Computed values

With rev-vdW-DF2, we obtain for the elementary step HCHO* → CH2* + O* on the Ir(111) surface precovered by 2.5 Me-amd nm⁻² (1.61 nm² cell, Me-amd: N,N'-dimethylacetamidinate) a C-O separation at the saddle point for the dissociating bond of 2.19 angstrom, a magnitude of the TS imaginary frequency with the slab atoms held fixed of 335 cm-1, a q_Bader(ads) at the TS of -0.80 e and a ZPE correction to the forward barrier of -0.07 eV.
Calculations on the reaction CO* → C* + O* on Si-terminated Mo3Si(110) precovered with 3.0 CO per nm² (in-plane cell area 1.35 nm²) with rev-vdW-DF2 yield a C-O separation at the saddle point for the dissociating bond of 1.86 angstrom, a magnitude of the TS imaginary frequency with the slab atoms held fixed of 409 cm-1, a q_Bader(ads) at the TS of -2.21 e and a ZPE correction to the forward barrier of -0.07 eV.